With HSE12, we obtain for ordered InP₀.₇₅As₀.₂₅ (11-20) (space group R3m) (6.3 Å film) a calculated direct band gap of 1.704 eV.

With HISS+SOC, we obtain for the (010) surface of Ag2HgSiSe3Te (space group Cm) (4.2 Å film) a calculated direct band gap of 2.828 eV.

With r²SCAN, we obtain for KNa₂ScBr₆ (space group R3) a unit-cell parameter a of 7.381 Å and a unit cell dimension c of 20.16 Å.

With vdW-DF, we obtain for Ba₂ZnAl₂ (space group Immm) (remark: doubtful: it includes the strain energy of another functional's geometry) a ΔEf of -0.28 eV/atom.